When a-Al₂O₃/a-SiO₂ interface with a nearby oxygen vacancy (depth 2.1 Å in a-Al₂O₃ from interface 1, site with 3 Al bonds, Fermi level at the a-Al₂O₃ valence-band maximum, referenced to O₂ molecules) is calculated with hybrid DFT (HSE06) (remark: one site in one model; not checked against measurements), the formation energy (charge +1) is 3.02 eV and the formation energy (charge 0) is 6.38 eV.
We ran PBE0-D3(BJ) on r²SCAN+rVV10 geometries on the reaction Si-O + HCl → Si-Cl + H-O of one molecule with one Si-O bond in organosilicate glass (SiCOH) with CH3/Si = 1 (Si₂₂C₂₂O₃₃H₆₆ model) (single typical site: bond length 1.63 Å, Si under attack with 3 O and 1 C neighbors, departing O with 2 Si neighbors and a bond angle of 145°) (remark: the same calculation in r2SCAN+rVV10 missed its lab check on reaction energies; the glass is a bond-switching model) and found that its reaction energy (from the free gas and the empty glass, negative if favourable) is 0.04 eV.
When rock salt-type GaN:Zn,Nb (16.7% Zn, 8.33% Nb, relative to all cations) (no applied stress, one SQS realization with cell contents Ga₃₆Zn₈Nb₄N₄₈) is calculated with r²SCAN+rVV10 (remark: this method missed its lab check), the energy relative to the wurtzite phase is 685.5 meV per formula unit.
We ran r²SCAN with semicore states on a Ga atom (bonded to 5 O at 1.89 to 2.06 Å) in amorphous indium gallium oxide with an atomic In:Ga ratio of 1:2 (defect-free, melt-quenched sample 1) (remark: such values missed their lab check; a learned potential made the glass) and found that its quadrupole coupling C_Q of ⁷¹Ga is -22.2 MHz.
When Li at the Ga position in zinc-blende GaAs (F4̄3m) is calculated with DD-RSH-CAM, the distance from the Li atom to its nearest neighbour, As (charge -1) is 2.38 Å, the displacement of the Li atom from the lattice site (charge -1) is 0.15 Å, the distance from the Li atom to its nearest neighbour, As (charge -2) is 2.36 Å and the displacement of the Li atom from the lattice site (charge -2) is 0.13 Å.
When the etch step (*O)2Si(OH)2 + HBr(g) → (*O)2SiBr(OH) + H2O(g) (HBr replacing OH) on SiO₂(0001) (α-quartz) with a surface hydroxyl density of 9.7 nm⁻² in the form of geminal silanols (surface unit cell of 1.44 nm²) is calculated with r²SCAN+rVV10, the Si-Br distance at the transition state (a bond that the reaction forms) is 2.33 Å, the O-H distance at the transition state (a bond that the reaction forms) is 0.96 Å, the Br-H distance at the transition state (a bond that the reaction breaks) is 2.46 Å, the Si-O distance at the transition state (a bond that the reaction breaks) is 2.29 Å and the lower bound on the transition state's imaginary frequency is 73 cm-1.
When the reaction cyclo[CH(SiH)CHCHCHCH]* → (Cp)* + SiH* on Ni/Si-terminated NiSi(010) (axes b < a < c) is calculated with RPBE//rev-vdW-DF2, the activation barrier from the adsorbed reactant is 0.61 eV.
When Au at the Hf position in m-HfO₂ (charge -2, spin 1/2, about C1 symmetry, nucleus: Au with 4 O at 2.06 to 2.23 Å, part of the defect and with the most spin) is calculated with PBEsol on HSE06 geometries, the net spin on the atom (in its Voronoi cell) is 0.486 electrons.
When an isolated neutral Ga–Ag atom pair (lowest-lying state found, measured from the free-atom dissociation limit) is calculated with scalar-relativistic CCSD(T) (remark: not checked against measurements), the interaction energy (2.2 Å apart) is -1.643 eV.
We ran scalar-relativistic ωB97M-V on an isolated pair of neutral Pd and Xe atoms (lowest electronic state found, spin-unrestricted) (remark: unlike r2SCAN's) and found that its net number of unpaired spins (0.7 Å apart) is 2.
We ran optB88-vdW//rev-vdW-DF2 on the PF/Rh(211) adsorption system (remark: the same calculation in rev-vdW-DF2 missed its lab check) and found that its formation energy (against HF(g), PH3(g) and H2(g)) is -3.22 eV.
We ran ωB97M-V//ωB97X-D3(BJ) on gaseous FeO2⁻ (anion of: iron dioxide) (remark: a ground state's spin is unsure) and found that its ground-state spin multiplicity is 6.
When an N atom (in C2H7NOZr; bonded to 2 C and Zr, and to Zr of the surface) of the adsorbed product of the step (O)2Zr(NMe2)2* + H2O → (O)2Zr(NMe2)(OH)* + HNMe2 (earlier: Zr(NMe2)4 binds at O-H and loses NMe2 as HNMe2, then the grafted group loses NMe2 as HNMe2 to another O-H) on OH-terminated m-ZrO₂(1̄11) (4.5 bridging OH nm⁻²) (adsorbate coverage of 0.75 per nm²) is calculated with r²SCAN+rVV10 (remark: the product may have lower forms), the shortest bond length N-C is 1.46 Å, the longest bond length N-C is 1.47 Å, the bond length N-Zr is 2.34 Å, the bond length N-Zr (to the surface) is 2.32 Å and the height above the adsorbate-free surface's top heavy atom is 1.0 Å.
When the gas-phase dissociative ionization e⁻ + Nb(NtBu)(NEt2)2 → Nb(NtBu)(NEt2)⁺ (rearranged) + NEt2 + 2 e⁻ is calculated with r²SCAN-D4//ωB97X-D3(BJ) (remark: not checked against measurements), the thermochemical threshold energy at 0 K is 8.96 eV.
When the reaction Mo(NH3)F* → MoF* + NH3* on Mo/N-terminated β-Mo2N(001) is calculated with harmonic transition-state theory on RPBE//rev-vdW-DF2 (remark: the program warned about an electronic state), the log10 of the backward rate constant in s⁻¹ (300 °C, per site at unit coverages) is 6.8.
When one Cu atom on free-standing monolayer 1H-MoS2 with two S vacancies, one in each face and as close as they can be (where it lands, in a periodic sheet of 79 atoms) is calculated with HSE06+rVV10 on r²SCAN+rVV10 geometries, the highest filled level relative to the vacuum (on the atom's side) is -5.56 eV and the lowest empty level relative to the vacuum (on the atom's side) is -4.46 eV.